First-principles data

1. Ru2CoNi3 (space group P3m1), (11-20) surface, 3.9 Å film: DFT-HSE06 (remark: doubtful: it includes the strain energy of another functional's geometry) surface energy 2.22 J/m2
2. trigonal rubidium lithium rhodium bromide (Rb₂LiRhBr₆) (space group P3̄m1, no. 164), (112̄0)-oriented surface, d_slab = 14.5 Å: DFT-PBEsol surface energy 0.15 J/m2
3. tetragonal YZrZn₂ intermetallic (space group P4/mmm, no. 123), (110)-oriented surface, d_slab = 7.2 Å: HISS (remark: doubtful: it includes the strain energy of another functional's geometry) surface energy 1.44 J/m2
4. MgZrNi2 (space group Amm2), (010) surface, 10.1 Å film: DFT-HSE06 (remark: doubtful: it includes the strain energy of another functional's geometry) surface energy 1.69 J/m2